Simulation summary

Calculations on W strained −1% glide, +1% normal with PBE in a virtual crystal (remark: counted from the easy core) yield a hard-core energy of 136 meV per b.